r2SCAN molecular dynamics predicts that a recoiling Mo atom in MoS2 (2H polytype, bonded to 6 S, 150-atom cell at 0 K, at r2SCAN+rVV10's lattice, kicked along [-1 0.73 0.27 -0.02], 55° from pointing at a bonded neighbour, on a line that passes 0.8 Å from the Mo atom 3.1 Å ahead, one trajectory after a recoil of 42.8 eV) has a final number of molybdenum vacancies (V_Mo) of 1, a final number of sulfur vacancies (V_S) of 0.00, a final count of defect atoms (interstitials + shifted atoms + antisites) of 1, a number of replacement atoms (excluding antisites) of 1 and a final distance of the primary recoil atom from its original lattice site of 3.2 Å.